Simulation summary

a collision-limit estimate on CCSD(T)//PBE0-D3(BJ) run on gas-phase reaction SiEtCl3 → SiEtCl2 + Cl (remark: not checked against measurements) finished: log10 of an upper bound on the high-pressure rate constant in s⁻¹ (200 °C) = -34.0, log10 of an upper bound on the high-pressure rate constant in s⁻¹ (300 °C) = -25.0, log10 of an upper bound on the high-pressure rate constant in s⁻¹ (400 °C) = -18.8
a collision-limit estimate on r²SCAN-D4//PBE0-D3(BJ) run on the gas-phase reaction ZrCl3(OAc) → ZrCl3 + OAc (remark: not checked against measurements) finished: log10 of an upper bound on the high-pressure rate constant in s⁻¹ (200 °C) = -34.7, log10 of an upper bound on the high-pressure rate constant in s⁻¹ (300 °C) = -25.3, log10 of an upper bound on the high-pressure rate constant in s⁻¹ (400 °C) = -18.8
a collision-limit estimate on PBE0-D3(BJ) run on the gas-phase reaction Zn(acac)2(NH3) → Zn(acac)2 + NH3, acac: acetylacetonato (remark: not checked against measurements) finished: log10 of an upper bound on the high-pressure rate constant in s⁻¹ (200 °C) = 12.3, log10 of an upper bound on the high-pressure rate constant in s⁻¹ (300 °C) = 13.0
a collision-limit estimate on r²SCAN-D4//PBE0-D3(BJ) run on gas-phase reaction [Sc(nPr)3]2 → 2 Sc(nPr)3 (remark: not checked against measurements) finished: log10 of an upper bound on the high-pressure rate constant in s⁻¹ (200 °C) = -1.0, log10 of an upper bound on the high-pressure rate constant in s⁻¹ (300 °C) = 2.5, log10 of an upper bound on the high-pressure rate constant in s⁻¹ (400 °C) = 5.0
a collision-limit estimate on ωB97M(2)//PBE0-D3(BJ) run on the gas-phase reaction YCl3(NH3) → YCl3 + NH3 (remark: not checked against measurements) finished: log10 of an upper bound on the high-pressure rate constant in s⁻¹ (200 °C) = 1.0, log10 of an upper bound on the high-pressure rate constant in s⁻¹ (300 °C) = 3.8, log10 of an upper bound on the high-pressure rate constant in s⁻¹ (400 °C) = 5.8
a collision-limit estimate on PBE0-D3(BJ) run on gas-phase reaction Nb(vinyl)F4 → NbF4 + vinyl (remark: not checked against measurements) finished: log10 of an upper bound on the high-pressure rate constant in s⁻¹ (200 °C) = -9.3, log10 of an upper bound on the high-pressure rate constant in s⁻¹ (300 °C) = -4.4, log10 of an upper bound on the high-pressure rate constant in s⁻¹ (400 °C) = -0.9
a collision-limit estimate on PBE0-D3(BJ) run on the gas-phase reaction La(NEt2)3 → La(NEt2)2 + NEt2 (remark: not checked against measurements) finished: log10 of an upper bound on the high-pressure rate constant in s⁻¹ (200 °C) = -15.1, log10 of an upper bound on the high-pressure rate constant in s⁻¹ (300 °C) = -8.9, log10 of an upper bound on the high-pressure rate constant in s⁻¹ (400 °C) = -4.6
a collision-limit estimate on ωB97M-V//PBE0-D3(BJ) run on gas-phase reaction ZnCl(NEt2) → Zn(NEt2) + Cl (remark: not checked against measurements) finished: log10 of an upper bound on the high-pressure rate constant in s⁻¹ (200 °C) = -33.3, log10 of an upper bound on the high-pressure rate constant in s⁻¹ (300 °C) = -24.5, log10 of an upper bound on the high-pressure rate constant in s⁻¹ (400 °C) = -18.3
a collision-limit estimate on PBE0-D3(BJ) run on gas-phase reaction Ga(OEt) → Ga + OEt (remark: not checked against measurements) finished: log10 of an upper bound on the high-pressure rate constant in s⁻¹ (200 °C) = -25.0, log10 of an upper bound on the high-pressure rate constant in s⁻¹ (300 °C) = -17.7, log10 of an upper bound on the high-pressure rate constant in s⁻¹ (400 °C) = -12.5
a collision-limit estimate on PBE0-D3(BJ) run on the gas-phase reaction SiCl2(OMe2) → SiCl2 + Me2O (remark: not checked against measurements) finished: log10 of an upper bound on the high-pressure rate constant in s⁻¹ (200 °C) = 10.6, log10 of an upper bound on the high-pressure rate constant in s⁻¹ (300 °C) = 11.8, log10 of an upper bound on the high-pressure rate constant in s⁻¹ (400 °C) = 12.6
a collision-limit estimate on r²SCAN-D4//PBE0-D3(BJ) run on the gas-phase reaction NbBr4 → NbBr3 + Br (remark: not checked against measurements) finished: log10 of an upper bound on the high-pressure rate constant in s⁻¹ (200 °C) = -21.4, log10 of an upper bound on the high-pressure rate constant in s⁻¹ (300 °C) = -14.6, log10 of an upper bound on the high-pressure rate constant in s⁻¹ (400 °C) = -9.9
a collision-limit estimate on PBE0-D3(BJ) run on gas-phase reaction Rh(C5Me5)(chd) → Rh(chd) + C5Me5, chd: 1,3-cyclohexadiene (remark: not checked against measurements; a structure keeps a stray imaginary mode) finished: log10 of an upper bound on the high-pressure rate constant in s⁻¹ (200 °C) = -25.2, log10 of an upper bound on the high-pressure rate constant in s⁻¹ (300 °C) = -17.1, log10 of an upper bound on the high-pressure rate constant in s⁻¹ (400 °C) = -11.3